Computed values

When Fe3CrV4 (C2) is calculated with HSE06, the volume is 11.5 Å³/atom.